Simulation summary

At the HSE06 + transition-state theory with a kT/h prefactor level, a near-interface C dangling bond with three Si neighbours in SiO₂ on the polar 4H-SiC surfaces (0.8 Å into the 4H-SiC from interface 2, the C face, (000-1), of 4H-SiC against SiO2, total charge 0, reaction: C• + HF → C-F + H) (remark: one path at one site in one model; not checked against measurements) shows a log10 of the zero-point-corrected forward rate per second (at 125 °C) of -17.7, a log10 of the zero-point-corrected forward rate per second (at 400 °C) of -5.0, a log10 of the zero-point-corrected reverse rate per second (at 125 °C) of -1.1 and a log10 of the zero-point-corrected reverse rate per second (at 400 °C) of 4.9.